We ran r2SCAN + dilute-defect thermodynamics on Al vacancy in Al3Li (space group Pm-3m) (remark: this method missed its lab check on diffusion in compounds) and found that its effective (Arrhenius) formation energy at 300 °C (stoichiometric crystal) is 0.92 eV, its effective (Arrhenius) formation energy at 300 °C (0.2 at.% excess Al) is 0.95 eV and its effective (Arrhenius) formation energy at 300 °C (0.2 at.% excess Li) is 0.89 eV.